With HSE06 ΔSCF on r²SCAN+rVV10 geometries, we obtain for a surface Hf atom (bonded to 4 O and 2 H; 0.8 Å below the adsorbate-free surface's top heavy atom) beside reacted Si2H6 (split into H5Si2 (on Hf and O) and H (on Hf)) on bare (001) surface of monoclinic HfO$_{2}$ (surface coverage 0.95 nm⁻²) (remark: its lab check passed, but had no case like this; the surface is metastable, as it has a lower form; other products may be lower; less sure for a transition metal in a compound) a core-level Hf 4f7/2 binding-energy shift (relative to the substrate's own line) of -0.17 eV.
With transition-state theory on rev-vdW-DF2//r²SCAN+rVV10, we obtain for the reaction O-H* + AlBr3 → O-AlBr2* + HBr (first ligand exchange) on α-cristobalite SiO$_{2}$(101) surface with 4.9 single silanol groups/nm² (A$_{cell}$ = 1.63 nm²) (remark: r2SCAN+rVV10 missed its lab check on barriers; a lower path may exist) a log10 of the rate constant of crossing the barrier in s⁻¹ (from the adsorbed state, 100 °C) of 4.2, a log10 of the rate constant of crossing the barrier in s⁻¹ (from the adsorbed state, 200 °C) of 5.8, a log10 of the rate constant of crossing the barrier in s⁻¹ (from the adsorbed state, 300 °C) of 6.9 and a log10 of the rate constant of crossing the barrier in s⁻¹ (from the adsorbed state, 400 °C) of 7.6.